DFT results

formula  system  method  remark  result
bare Cu(110)  C atom (in CH3; bonded to 3 H, and to 2 Cu of the surface) of the adsorbed product of the step AlMe3 → AlMe2* + Me*, coverage 0.93 per nm²  r2SCAN ΔSCF on r2SCAN+rVV10 geometries  its lab check passed, but had no case like this; the product may have lower forms  C 1s binding energy (referenced to the Fermi level, calibrated to one measured line) 283.46 eV
pristine anatase TiO2(101)  C atom (bonded to 2 H and 2 C) of intact adsorbed EtCOOH, coverage 0.86 × 10¹⁴ cm⁻²  HSE06 ΔSCF on r2SCAN+rVV10 geometries  -  C 1s BE (vs. E_vac of the adsorbate-free surface, one-point calibration to experiment) 291.22 eV